Computed values

[r2SCAN] Zr2TiS6 (space group P-31m, #162) (remark: doubtful: it includes the strain energy of another functional's geometry): energy of formation = -1.69 eV/atom
[MACE-MPA-0 (machine-learned potential)] Sr4ZnO5 (space group I4/m, #87): energy of formation = -2.48 eV/atom
[LDA] Ba5Mg (space group P-62m) (remark: doubtful: it includes the strain energy of another functional's geometry): energy of formation = 0.08 eV/atom
[rev-vdW-DF2] WMoS4 (space group Amm2): energy of formation = -1.00 eV/atom
[r2SCAN] Ag4HgGe2Te7 (space group Cc, #9): energy of formation = -0.11 eV/atom
[rev-vdW-DF2] TlCuSe (space group P4/nmm): energy of formation = -0.23 eV/atom; vs experiment: formation enthalpy = -81.37 kJ/mol (298 K, EMF)
[PBEsol] RbCd4Bi3 (space group P4/mmm, #123): energy of formation = -0.08 eV/atom
[MACE-MPA-0 (machine-learned potential)] SrPdBi2O6 (space group R3): energy of formation = -1.42 eV/atom
[GAM] SrNiCu4 (space group P-6m2, #187): energy of formation = 0.11 eV/atom
[PBEsol] ordered Mg0.6Zn0.4S0.4Te0.6 (space group Imm2, #44): energy of formation = -0.80 eV/atom
[r2SCAN+rVV10] Hf2FeNi9 (space group P4/mmm, #123) (remark: doubtful: it includes the strain energy of another functional's geometry): energy of formation = -0.34 eV/atom
[PBEsol] U3Si2C2 (space group I4/mmm, #139): energy of formation = -0.23 eV/atom
[r2SCAN] HfNb5AlN7 (space group I4mm, #107): energy of formation = -1.32 eV/atom
[LDA] Ta3VIr2 (space group Fmm2) (remark: doubtful: it includes the strain energy of another functional's geometry): energy of formation = -0.28 eV/atom
[SCAN] ordered Si0.5Ge0.5O2 (space group P2_1/c, #14) (remark: doubtful: it includes the strain energy of another functional's geometry): energy of formation = -2.39 eV/atom
[PBEsol] In4Al2P3As3 (space group P3m1, #156): energy of formation = -0.26 eV/atom
[HSE06] LaPdAs (space group I4_1md, #109): energy of formation = -1.46 eV/atom
[HSE06] LuBiAl2O6 (space group P4/mmm, #123): energy of formation = -2.61 eV/atom
[PBEsol] Pd2CoNiGe2 (space group P-4m2, #115): energy of formation = -0.44 eV/atom
[r2SCAN] RbMnBiCl6 (space group P312, #149): energy of formation = -1.58 eV/atom
[rMS-RPBEl] Ag2CuSbS4 (space group I-42m, #121) (remark: doubtful: it includes the strain energy of another functional's geometry): energy of formation = -0.01 eV/atom
[PET-OMat-S (machine-learned potential)] V2MoS6 (space group P-1, #2) (remark: doubtful: it includes the strain energy of another functional's geometry): energy of formation = -0.77 eV/atom
[MS-PBEl] CdPt2Al (space group P4/mmm): energy of formation = -0.78 eV/atom
[TPSS] Hf2Mo2TiO10 (space group R3m, #160) (remark: doubtful: it includes the strain energy of another functional's geometry): energy of formation = -2.66 eV/atom
[r2SCAN] Pd4Ag2ZnCd (space group P4/mmm): energy of formation = -0.31 eV/atom
[OFR2] CrTa2NbN4 (space group R3m, #160) (remark: doubtful: it includes the strain energy of another functional's geometry): energy of formation = -0.99 eV/atom
[r2SCAN] Zr3VC2P2 (space group P-3m1, #164): energy of formation = -1.10 eV/atom
[PBEsol] ordered HfNiSi0.5Ge1.5 (space group Amm2, #38): energy of formation = -0.50 eV/atom
[AM05] V3Pd2Pt (space group P4/mmm, #123): energy of formation = -0.34 eV/atom
[MACE-MPA-0 (machine-learned potential)] FePd3Ag (space group Cmcm): energy of formation = -0.01 eV/atom
[PBEsol] TiTa3Co7Cu (space group P3m1, #156): energy of formation = -0.22 eV/atom
[LDA] ordered CdAs0.75P1.25 (space group P1, #1) (remark: doubtful: it includes the strain energy of another functional's geometry): energy of formation = -0.01 eV/atom